Computed values

- gas-phase negative ion formation via e⁻ + GaOF → GaO⁻ + F: PBE0-D3(BJ)//ωB97X-D3(BJ) (remark: not checked against measurements) thermochemical threshold E$_{th}$(0 K) 2.10 eV
- gas-phase dissociative ionization e⁻ + Mg(vinyl)2 → Mg(vinyl) + C2H3⁺ + 2 e⁻: B2GP-PLYP-D3(BJ)//ωB97X-D3(BJ) (remark: not checked against measurements) thermochemical threshold E$_{th}$(0 K) 11.61 eV
- the gas-phase dissociative ionization e⁻ + SnH3(NCO) → SnH3⁺ + NCO + 2 e⁻: ωB97M-V//ωB97X-D3(BJ) (remark: not checked against measurements) thermochemical threshold E$_{th}$(0 K) 11.43 eV
- dissociative ionization of gaseous SiF$_2$(NH$_2$)$_2$ by electron impact to give SiF$_2$(NH$_2$) + NH$_2$⁺ + 2 e⁻: PBE0-D3(BJ)//ωB97X-D3(BJ) (remark: not checked against measurements) thermochemical threshold E$_{th}$(0 K) 15.93 eV
- gas-phase dissociative electron attachment e⁻ + ZrCl3(NHMe) → ZrCl3 + NHMe⁻: PBE0-D3(BJ)//ωB97X-D3(BJ) (remark: not checked against measurements) thermochemical threshold E$_{th}$(0 K) 3.67 eV
- gas-phase dissociative electron attachment e⁻ + RhCp(CNMe) → Rh(CNMe) + Cp⁻, CNMe: methyl isocyanide: PBE0-D3(BJ)//ωB97X-D3(BJ) (remark: not checked against measurements; a ground state's spin is unsure) thermochemical threshold E$_{th}$(0 K) 1.20 eV
- gas-phase ion-pair formation e⁻ + GeMe3(NSi2H6) → GeMe2(NSi2H6)⁺ + CH3⁻ + e⁻: r2SCAN-D4//ωB97X-D3(BJ) (remark: not checked against measurements) thermochemical threshold E$_{th}$(0 K) 9.45 eV
- gas-phase dissociative electron attachment e⁻ + GeH3(vinyl) → GeH2(vinyl) + H⁻: CCSD(T)//ωB97X-D3(BJ) (remark: not checked against measurements) thermochemical threshold E$_{th}$(0 K) 2.82 eV
- gas-phase dissociative electron attachment e⁻ + Sn(tBu)(NMe2)3 → Sn(NMe2)3 + tBu⁻: PBE0-D3(BJ)//ωB97X-D3(BJ) (remark: not checked against measurements) thermochemical threshold E$_{th}$(0 K) 2.25 eV
- dissociative electron attachment to gas-phase Rh(O$_2$CH)$_3$ forming O$_2$CH⁻ and Rh(O$_2$CH)$_2$: PBE0-D3(BJ)//ωB97X-D3(BJ) (remark: not checked against measurements) thermochemical threshold E$_{th}$(0 K) -0.50 eV
- the gas-phase dissociative ionization e⁻ + Ru(MeCp)(dmpd) → Ru(dmpd)⁺ + MeCp + 2 e⁻, dmpd: 2,4-dimethylpentadienyl: ωB97M-V//ωB97X-D3(BJ) (remark: not checked against measurements) thermochemical threshold E$_{th}$(0 K) 10.93 eV
- the gas-phase dissociative ionization e⁻ + ReO2F2 → ReO2F + F⁺ + 2 e⁻: r2SCAN-D4//ωB97X-D3(BJ) (remark: not checked against measurements) thermochemical threshold E$_{th}$(0 K) 22.05 eV
- the gas-phase dissociative electron attachment e⁻ + AsH2(SMe) → AsH(SMe) + H⁻: CCSD(T)//ωB97X-D3(BJ) (remark: not checked against measurements) thermochemical threshold E$_{th}$(0 K) 2.13 eV
- dissociative electron attachment to gas-phase AsO$_2$Cl yielding Cl⁻ and AsO$_2$: B2GP-PLYP-D3(BJ)//ωB97X-D3(BJ) (remark: not checked against measurements) thermochemical threshold E$_{th}$(0 K) -0.95 eV
- gas-phase ion-pair dissociation e⁻ + WH$_2$Cl$_2$ → WHCl$_2$⁺ + H⁻ + e⁻: r2SCAN-D4//ωB97X-D3(BJ) (remark: not checked against measurements) thermochemical threshold E$_{th}$(0 K) 10.29 eV
- H atom elimination from gaseous CH$_2$=NH upon electron capture to leave the HCNH⁻ anion, parent molecule: methanimine: CCSD(T)//ωB97X-D3(BJ) (remark: not checked against measurements) thermochemical threshold E$_{th}$(0 K) 3.67 eV
- gas-phase dissociative electron attachment e⁻ + SH(NEtMe) → SH⁻ + NEtMe: ωB97M-V//ωB97X-D3(BJ) (remark: not checked against measurements) thermochemical threshold E$_{th}$(0 K) 0.24 eV
- the gas-phase dissociative ionization e⁻ + BCl2I → BCl2⁺ + I + 2 e⁻: ωB97M-V//ωB97X-D3(BJ) (remark: not checked against measurements) thermochemical threshold E$_{th}$(0 K) 10.61 eV
- gas-phase ion-pair formation e⁻ + ZrF4(py) → ZrF4⁻ + pyridine⁺ + e⁻, py: pyridine: B2GP-PLYP-D3(BJ)//ωB97X-D3(BJ) (remark: not checked against measurements) thermochemical threshold E$_{th}$(0 K) 9.71 eV
- dissociative electron attachment to gas-phase PtH$_2$ yielding H⁻ and PtH: ωB97M-V//ωB97X-D3(BJ) (remark: not checked against measurements; includes a large, rough spin-orbit shift) thermochemical threshold E$_{th}$(0 K) 2.10 eV
- dissociative electron attachment to gas-phase SO$_2$Br yielding O⁻ and SOBr: CCSD(T)//ωB97X-D3(BJ) (remark: not checked against measurements) thermochemical threshold E$_{th}$(0 K) 2.30 eV
- gas-phase dissociative ionization e⁻ + Te(NMe2)2 → Te(NMe2)⁺ + NMe2 + 2 e⁻: r2SCAN-D4//ωB97X-D3(BJ) (remark: not checked against measurements) thermochemical threshold E$_{th}$(0 K) 8.92 eV
- gas-phase dissociative electron attachment e⁻ + Mo(NtBu)2F2 → Mo(NtBu)2F + F⁻: B2GP-PLYP-D3(BJ)//ωB97X-D3(BJ) (remark: not checked against measurements) thermochemical threshold E$_{th}$(0 K) 2.34 eV
- dissociative electron attachment to gas-phase SnFBr$_2$ yielding Br⁻ and SnFBr: PBE0-D3(BJ)//ωB97X-D3(BJ) (remark: not checked against measurements) thermochemical threshold E$_{th}$(0 K) -1.87 eV